1. LiMgPdSn (F-43m): DFT (r2SCAN) density of states within about 0.4 eV of the Fermi level 0.287 states/eV per atom
2. Hf5Sb4 (P63/mcm): DFT (r2SCAN) bulk modulus 118 GPa
3. Mo3PtNi2 (Cmmm): SevenNet-0 (machine-learned potential) (remark: doubtful: it relaxed to a cell whose proportions differ from the given one's by over 8%) formation energy -0.19 eV/atom
4. Au3Sn (Pmmn): MACE-MPA-0 (machine-learned potential) (remark: without LO-TO splitting) highest zone-center phonon 118 cm-1
5. UCoP2 (P4/nmm), uniaxial [001] strain of +1%: LDA+SOC magnetic moment 0.24 μB/atom
6. Pd7Al (Fm-3m): hybrid DFT (HSE06) formation energy -0.41 eV/atom
7. ZnCoTe2 (P-4m2): hybrid DFT (HSE06) magnetic moment 0.00 μB/atom
8. Mn5CuGe2 (Amm2): hybrid DFT (HSE06) density of states within about 0.2 eV of the Fermi level 0.446 states/eV per atom, spin polarisation near the Fermi level -52.17 %, largest spin moment on one atom 4.120 μB